DFT results

When Bi₅K₁₁O₁₂ (Cm, No. 8) is calculated with r²SCAN+rVV10, the highest nuclear quadrupole resonance frequency of ²⁰⁹Bi is 425.5 MHz.